Task: estimate the Boltzmann equation in PET-MAD, on a structure that the potential relaxed and DFT didn't result for Mg1 O3 Zn2 (P3m1) (temperature: 300).
Answer: orientationally averaged κ_ph at T = 300 K from the BTE with MLIP force constants 32.31 W m-1 K-1, MLIP-BTE lattice thermal conductivity κ_L in the best-conducting direction at 300 K 38.95 W m-1 K-1, lattice thermal conductivity along the least conductive direction at 300 K (BTE, machine-learned potential) 19.04 W m-1 K-1, lattice thermal conductivity anisotropy ratio κ_max/κ_min at 300 K (BTE, machine-learned potential) 2.05, isotopically pure mean κ_L at 300 K (MLIP, BTE) 35.39 W m-1 K-1 and mean ratio of phonon linewidth to phonon frequency at 300 K from the Boltzmann equation with MLIP force constants 0.71 %